Calculated properties

(110) surface of CuBr, top Cu atom (originally bonded to 3 Br) carrying 1 PMe3, 1.78 nm² supercell | r2SCAN+rVV10 (remark: the whole slab distorted, so it may not be the real surface) | Bader charge q of the copper atom 0.43 e | total Bader charge on the ligands 0.25 e | Δz(Cu), outward positive 0.92 Å | shortest surface bond of the Cu atom 2.45 Å | number of unbroken bonds between the Cu atom and the surface 3
GaAlSb2 (space group P-4m2), Cu on Ga's site, an ordered alloy | r2SCAN+rVV10 (remark: this charge state isn't settled) | Bader charge of the Cu atom in charge state 0 0.02 e